Calculated properties

Crystal & Symmetry & Theory & Remark & Energy of mixing from Pb3TeO4Br2 and Sn3TeO4Br2 in the Amm2 structure [meV/atom] \\
\hline
SnPb$_{2}$TeO$_{4}$Br$_{2}$ & Amm2 & B3PW91 & doubtful: it includes the strain energy of another functional's geometry & -23.69 \\
Sn$_{2}$PbTeO$_{4}$Br$_{2}$ & Amm2 & MS0 & doubtful: it includes the strain energy of another functional's geometry & 5.434 \\